optB88-vdW//rev-vdW-DF2 gives the reaction CuCl* + Al* → AlCl* + Cu* on Al/Cu-terminated θ-CuAl2(101) (remark: this method puts whole depositions too far uphill) a reaction energy with each species adsorbed separately of -0.18 eV. rev-vdW-DF2 gives the reaction Co(acac)* + H* → Co* + Hacac* on Co/Si-terminated CoSi2(110) (Hacac: acetylacetone (enol), acac: acetylacetonate) (remark: this method puts whole depositions too far uphill) a reaction energy with each species adsorbed separately of -0.31 eV.